Computed values

PBEsol (partly with r2SCAN force constants) + T-matrix and Boltzmann transport predicts that H on Se's site in zinc-blende ZnSe (space group F-43m) (charge +1, H relaxed off the site, no free-carrier scattering, 1e20 defects/cm³) (remark: the same calculation in r2SCAN missed its lab check on dopants that give free carriers; the defect's scattering is probably a little low) has a mean phonon-defect scattering rate at 0.5 THz (force-constant perturbation only) of 0.39 ns⁻¹, a mean phonon-defect scattering rate at 1 THz (force-constant perturbation only) of 18 ns⁻¹, a mean phonon-defect scattering rate at 1.5 THz (force-constant perturbation only) of 92 ns⁻¹, a mean phonon-defect scattering rate at 2 THz (force-constant perturbation only) of 64 ns⁻¹ and a mean phonon-defect scattering rate at 3 THz (force-constant perturbation only) of 49 ns⁻¹.
DFT (PBEsol) predicts that polar orthorhombic Hf0.5Zr0.5O2 (space group 29) with cation-site Zn at 3.12% and compensating O vacancies on 1.56% of the O sublattice ((111) film at +2% biaxial strain, one quasi-random Zr16Hf15ZnO63 cell, single domain, axis 1 the long one and 3 along the polarization as counted from fluorite) (remark: not checked against measurements) has a d33,f (clamped film, out-of-plane) of 0.33 pm/V.